At the HSE06 level, a (11-20)-oriented ZrNiSi surface [P6_3mc] (4.0 Å film) (remark: doubtful) shows a calculated smallest direct gap of 0.326 eV.